| Crystal | Space group | System | Functional | Remark | Energy of substitution [eV] |
|---|---|---|---|---|---|
| monoclinic Cd₂Hg₄Se₃Te₃ | Cm | Li_{Hg} center (next to 2 Se and 2 Te), 1/12 substitution | SevenNet-0 (machine-learned potential) | - | -1.3 |
| Cd3SSeTe | Cc | Br substituting for Te, 1 in 6 | MACE-MPA-0+D3(BJ) (machine-learned potential) | - | -0.6 |
| hcp Co | P63/mmc | Na substituting for Co, 1 in 36 | GGA-PBEsol | - | 3.4 |
| triclinic SnGe₅S₃Te₃ | P1 | Al_{Ge} center (site 3 of 5), 1/10 substitution | GGA-PBEsol | - | -0.4 |
| monoclinic KZrSe₂F | P2₁/m | I_{Se} center (5-fold site), 1/16 substitution | r²SCAN | - | 0.4 |
| rhombohedral ordered In₀.₇₅Ga₀.₂₅P | R3m | Se_{P} center (site 4 of 8), 1/24 substitution | GGA-PBEsol | - | 0.2 |
| orthorhombic La₂Pd₃AuP₄ | C222 | Te_{P} center (site 2 of 3), 1/12 substitution | r2SCAN+SOC | doubtful: it includes the strain energy of another functional's geometry | 1.3 |
| hexagonal LaPt₄Zn₆ | P6̄m2 | Ag_{Zn} center (11-fold site), 1/18 substitution | GGA-PBEsol | - | 0.9 |